DFT results

an M-phase (P21/c) ZrO2 (001) film with 6 layers of metal ions and vacuum on both sides (2×1 surface cell, unpassivated surfaces, 1 Al_Zr and 1 F_O co-doping per 54 Å² supercell, dopants in the central layers of the slab) was studied in one-shot HSE06 on r2SCAN+rVV10 orbitals and geometries (remark: not checked against measurements), where its solution energy per Al, taking up corundum and HF and giving off monoclinic ZrO2 and H2O equals 0.313 eV per Al.